DFT-r2SCAN gives MgPdAuSn (F-43m) an interband ε2 (0.5 eV) of 34, an interband ε2 (0.75 eV) of 46, an interband ε2 (1 eV) of 18, an interband ε2 (1.25 eV) of 8.0, an interband ε2 (1.5 eV) of 13 and an interband ε2 (2 eV) of 25.
r²SCAN+rVV10 gives C32H37BrO5 (P1) a mean Bader basin volume (C) of 9.0 Å³, a mean Bader basin volume (H) of 6.9 Å³, a mean Bader basin volume (O) of 15.2 Å³ and a mean Bader basin volume (Br) of 35.1 Å³.
DFT-r2SCAN predicts that Ta2Nb3Fe (Cmmm) has a formation energy of 0.0 eV/atom.
DFT-r2SCAN gives MnNi9V2 (P4/mmm) an electrons per atom (filled shells, V 3d) of 3.9, a band centre from the Fermi level (filled shells, V 3d) of -3.04 eV, an electrons per atom (filled shells, Mn 3d) of 5.6, a band centre from the Fermi level (filled shells, Mn 3d) of -2.97 eV, an electrons per atom (filled shells, Ni 3d) of 8.8 and a band centre from the Fermi level (filled shells, Ni 3d) of -2.44 eV.
DFT-r2SCAN gives BiPd2Sn (Pbcm) a mean Bader charge (Pd) of -0.52 e, a mean Bader charge (Sn) of 0.64 e and a mean Bader charge (Bi) of 0.40 e.
DFT-r2SCAN predicts that AgBaF11Zr2 (I41/a) has a formation energy of -3.7 eV/atom.
r²SCAN+rVV10 gives As2S4Sr (Cc) a mean Bader charge (Sr) of 1.58 e, a mean Bader charge (As) of 0.89 e and a mean Bader charge (S) of -0.84 e.
DFT-r2SCAN gives HfRuSn (Pnma) a quadrupole coupling size (Ru) of 83.7 MHz, a highest NQR line (Ru) of 23.1 MHz, a field gradient Vzz (Sn) of 11.1 ×10²¹ V/m² and a field gradient's asymmetry (Sn) of 0.18.